Q: What does HISS give for Si_Hf near the a-HfO2/a-InGa3Zn2O8 interface (layer: amorphous HfO2, distance from interface 2: 0.8 Å, bonded atoms: 6 O) (remark: one site in one model; shallow levels aren't counted)?
A: The stable charge q between the valence and conduction band edges of a-InGa3Zn2O8 is 0.00 e.